Simulation summary

formula & symmetry & case & functional & result \\
\hline
chalcopyrite CdGeAs$_{2}$ & I$\bar{4}$2d & Fe$_{\mathrm{Cd}}$, substitution level 1/8 & PBEsol+DMFT & largest paramagnetic-state d-shell local moment at long times 3.810 μB; largest instantaneous d-shell moment m$_{inst}$ 3.865 μB \\
Pd-Cu-Sn compound Pd$_{2}$CuSn & Pmmm & - & PBEsol & E$_{f}$ -0.37 eV per atom \\